tetragonal Pd9NiAg2 [P4/mmm, tetragonal], -3% biaxial strain in the (001) plane; PBEsol; strain perpendicular to the (001) plane: 4.220 %
orthorhombic Ba2SrTi3O9 [Amm2, orthorhombic], -1.5% biaxial strain in the (010) plane; rigid-ion Morse (force field) (remark: doubtful); E(ε) − E(0): 6.288 meV/atom; mean in-plane stress (negative in compression): -5.488 GPa